First-principles data

Compound & Space group & System & Theory & Remark & Result & measured \\
\hline
tetragonal LaVO4 & I41/amd & - & DFT (PBEsol) & - & E_form -3.12 eV per atom & - \\
TaZnNa2O4 & No. 187 & neutral sodium-on-zinc antisite, 32-atom supercell, referenced to the pure elements & PET-OMat-S (machine-learned potential) & - & formation energy -1.57 eV & - \\
WHfO4 & No. 31 & (010) face, thickness t = 9.8 Å & DFT (PBE) & - & electronic DOS in a window of about ±0.2 eV centered on the Fermi energy 0.348 states/eV per atom & - \\
GaCuSSe & No. 9 & (010) face, thickness t = 15.4 Å & DFT (PBEsol) & - & electron affinity χ 4.27 eV & - \\
Ta2HfV2C5 & No. 71 & - & DFT (PBEsol) & - & electronic DOS in a window of about ±0.2 eV centered on the Fermi energy 0.366 states/eV per atom & - \\
MoGeSi & No. 107 & (110) face, thickness t = 4.6 Å & DFT (LDA) & - & WF 4.66 eV & - \\
hcp Cu & No. 194 & (11-20) face, thickness t = 7.7 Å & DFT (PBEsol) & doubtful: it includes the strain energy of another functional's geometry & surface energy σ 2.12 J/m² & Cu (Fm-3m): mean surface energy = 1.75 J/m² (in ultra high vacuum or helium) \\
Al8AsP7 & P3m1 & - & DFT (PBEsol) & - & electron effective mass m* 0.32 m_e & - \\